Calculated properties

Task: estimate the r2SCAN result for an ordered alloy with Mo on 1 of 16 Cu sites in Cu (Fm-3m) (neutral Cu15Mo cell of symmetry Im-3m, in tension along [110], other stresses relaxed) (remark: run without spin, though a magnetic state lies lower at the highest stress).
Answer: interatomic distance for the most elongated Cu–Cu neighbor pair under 7.5% tensile strain 2.763 angstrom, interatomic distance for the most elongated Cu–Cu neighbor pair under 8.1% tensile strain 2.783 angstrom, interatomic distance for the most elongated Cu–Cu neighbor pair under 8.8% tensile strain 2.802 angstrom and interatomic distance for the most elongated Cu–Cu neighbor pair under 10% tensile strain 2.840 angstrom